First-principles data

* Hf₂NbZn₃ (No. 123): r²SCAN DOS at the Fermi level (SOC included) 0.30 per eV per atom, cohesive energy with SOC 3.94 eV per atom
* PtGeO₄ (No. 10): r²SCAN distance to the convex hull 41 meV per atom, cohesive energy 4.67 eV per atom, theoretical density 9.08 g/cm³, ΔHf (incl. SOC) -1.198 eV per atom